Simulation summary

Q: What does r2SCAN+rVV10 give for the reconstructed C54 TiSi2(001) slab with 0.6 S per nm² adsorbed (cell area 1.57 nm²) (remark: a rebuilt layer, which a real surface needn't reach; from a provisional projection)?
A: The mean ICOHP of the intact back bonds to Si, Ti before the modification (surface Si bonded to 1 S of the added atoms) is -2.62 eV and the mean ICOHP of the intact back bonds to Si, Ti after the modification (surface Si bonded to 1 S of the added atoms) is -2.47 eV.